Computed values

Task: estimate the DFT (r2SCAN) result for Zr<sub>3</sub>N<sub>2</sub> [P-3m1].
Answer: zirconium 4d occupation number per atom 2.6, zirconium 4d band centre (filled states only, Fermi level at zero) -2.72 eV, nitrogen 2p occupation number per atom 4.1 and nitrogen 2p band centre (filled states only, Fermi level at zero) -5.03 eV

Task: estimate the DFT (r2SCAN) result for Ga<sub>2</sub>Cu<sub>2</sub>Y<sub>2</sub>La [R-3m].
Answer: copper 3d occupation number per atom 9.7, copper 3d band centre (filled states only, Fermi level at zero) -3.13 eV, gallium 4s occupation number per atom 1.2, gallium 4s band centre (filled states only, Fermi level at zero) -6.42 eV, gallium 4p occupation number per atom 2.7 and gallium 4p band centre (filled states only, Fermi level at zero) -1.81 eV

Task: estimate the DFT (r2SCAN) result for ReScGe<sub>2</sub> [Pbam].
Answer: scandium 3d occupation number per atom 1.9, scandium 3d band centre (filled states only, Fermi level at zero) -2.45 eV, rhenium 5d occupation number per atom 6.2, rhenium 5d band centre (filled states only, Fermi level at zero) -2.99 eV, germanium 4s occupation number per atom 1.4 and germanium 4s band centre (filled states only, Fermi level at zero) -9.31 eV

Q: What does DFT (r2SCAN) give for PtIrTi<sub>2</sub> [Cmmm]?
A: The titanium 3d occupation number per atom is 2.8, the titanium 3d band centre (filled states only, Fermi level at zero) is -2.34 eV, the iridium 5d occupation number per atom is 8.0, the iridium 5d band centre (filled states only, Fermi level at zero) is -3.24 eV, the platinum 5d occupation number per atom is 8.9 and the platinum 5d band centre (filled states only, Fermi level at zero) is -4.36 eV.

Task: estimate the DFT (r2SCAN) result for SnZn<sub>5</sub>Y<sub>6</sub> [Immm].
Answer: yttrium 4d occupation number per atom 2.4, yttrium 4d band centre (filled states only, Fermi level at zero) -1.79 eV, zinc 3d occupation number per atom 9.9, zinc 3d band centre (filled states only, Fermi level at zero) -7.21 eV, tin 5s occupation number per atom 1.4 and tin 5s band centre (filled states only, Fermi level at zero) -7.80 eV

Q: What does r²SCAN+U give for RuCe6Br10 [P-1]?
A: The bromine 4p occupation number per atom is 5.3 and the centre of gravity of the occupied Br 4p states with respect to the top of the valence band is -4.96 eV.

Task: estimate the r²SCAN+rVV10 result for Ba4IrI2Br [P2/m].
Answer: bromine 4p occupation number per atom 5.8 and bromine 4p band centre (filled states only, Fermi level at zero) -6.30 eV

Q: What does r²SCAN+U give for ZnCdCuF<sub>6</sub> [C2/c]?
A: The copper 3d occupation number per atom is 9.1, the centre of gravity of the occupied Cu 3d states with respect to the top of the valence band is -2.99 eV, the cadmium 4d occupation number per atom is 10, the centre of gravity of the occupied Cd 4d states with respect to the top of the valence band is -5.71 eV, the zinc 3d occupation number per atom is 10 and the centre of gravity of the occupied Zn 3d states with respect to the top of the valence band is -3.33 eV.

Task: estimate the DFT (r2SCAN) result for RhSrSi<sub>2</sub> [R-3m].
Answer: rhodium 4d occupation number per atom 8.5, rhodium 4d band centre (filled states only, Fermi level at zero) -3.11 eV, silicon 3p occupation number per atom 3.0 and silicon 3p band centre (filled states only, Fermi level at zero) -3.24 eV

Q: What does DFT (r2SCAN) give for Mg2In3Sn3 [Pmmm]?
A: The tin 5p occupation number per atom is 2.7 and the tin 5p band centre (filled states only, Fermi level at zero) is -3.02 eV.

Task: estimate the DFT (r2SCAN) result for GaZr<sub>4</sub>PN<sub>2</sub> [P-6m2].
Answer: phosphorus 3p occupation number per atom 3.8, phosphorus 3p band centre (filled states only, Fermi level at zero) -3.59 eV, nitrogen 2p occupation number per atom 4.1 and nitrogen 2p band centre (filled states only, Fermi level at zero) -5.33 eV

Task: estimate the DFT (r2SCAN) result for CuNiHf<sub>4</sub>Sb<sub>2</sub> [Pm].
Answer: antimony 5s occupation number per atom 1.4, antimony 5s band centre (filled states only, Fermi level at zero) -10.64 eV, antimony 5p occupation number per atom 3.7 and antimony 5p band centre (filled states only, Fermi level at zero) -4.03 eV